Cs2NiCrS4 (Fddd) by r²SCAN+rVV10 -> number of electrons in occupied 5p states per Cs atom 6.0, centroid of the occupied Cs 5p PDOS (E_VBM = 0) -8.71 eV, number of electrons in occupied 3d states per Ni atom 8.7, centroid of the occupied Ni 3d PDOS (E_VBM = 0) -1.91 eV, number of electrons in occupied 3d states per Cr atom 5.1, centroid of the occupied Cr 3d PDOS (E_VBM = 0) -3.23 eV
triclinic C17H17N3O3 (P-1, triclinic) by r²SCAN+rVV10 shifted to the HSE06 gap -> static refractive index n(0) 1.79, electronic part of the relative permittivity (εel) 3.21, index of refraction n for 589 nm light 1.85, long-wavelength birefringence 0.268, birefringence at 589 nm 0.310, Abbe number Vd 19
monoclinic NiCrO(PO4) (C2/c, monoclinic) by r²SCAN+U -> magnetization M 0.12 μB/atom
orthorhombic La3Ir4Si4 (Immm, orthorhombic) by DFT-r2SCAN -> ΔHf -1.08 eV atom⁻¹
monoclinic Pd8AuTe2 (C2/m, monoclinic) by DFT-r2SCAN -> CIE L* 81, CIE 1976 a* coordinate 1, b* value 1, C* (CIELAB color) 2
Ca2NpS4 (Pbam) by DFT-r2SCAN -> electron effective mass 9.70 m0
tetragonal Sc8Sn (I4/mmm, tetragonal) by DFT-r2SCAN -> mean atoms-in-molecules (AIM) basin volume for Sc 20.8 Å³, mean atoms-in-molecules (AIM) basin volume for Sn 40.9 Å³
Fr2NaRhF6 (Fm-3m) by DFT-r2SCAN -> electric field gradient (EFG) Vzz at francium nuclei 0.00 ×10²¹ V/m², electric field gradient (EFG) Vzz at sodium nuclei 0.00 ×10²¹ V/m², electric field gradient (EFG) Vzz at rhodium nuclei 0.00 ×10²¹ V/m², electric field gradient (EFG) Vzz at fluorine nuclei 15.3 ×10²¹ V/m², asymmetry parameter of the electric field gradient at F 0.00